First-principles data

ωB97M-V/SMD//B3LYP-D4 with no outer waters predicts that [Ru(C<sub>3</sub>H<sub>6</sub>NO<sub>2</sub>)(H<sub>2</sub>O)<sub>4</sub>]²⁺(aq) (octahedral, doublet, ligand bound by 1 amine N and 1 carboxyl O; ligand, in any protonation state: β-alaninate) has a WBI(Ru–O_carboxyl) of 0.56, a Ru-N(amine) bond order (Wiberg) of 0.50, a minimum ruthenium–water Wiberg bond index of 0.26 and a largest Wiberg index between ruthenium and any aqua ligand of 0.38.
ωB97M-V/SMD//B3LYP-D4 with no outer waters gives [Ru(C<sub>2</sub>F<sub>3</sub>O<sub>2</sub>)(H<sub>2</sub>O)<sub>5</sub>]²⁺(aq) (octahedral, doublet, ligand bound by 1 carboxyl O; ligand, in any protonation state: trifluoroacetate) a WBI(Ru–O_carboxyl) of 0.47, a minimum ruthenium–water Wiberg bond index of 0.33 and a largest Wiberg index between ruthenium and any aqua ligand of 0.41.